DFT results

formula	symmetry	system	functional	lowest optical phonon frequency at Γ (imaginary shown as negative) [1/cm]
Sn3S2Se4	Cm	biaxial ε∥ = +1%, (001) plane	r²SCAN+D3(BJ)	53.73
MgAcGeBr	R-3m	-	HSE06+D3(BJ)	37.91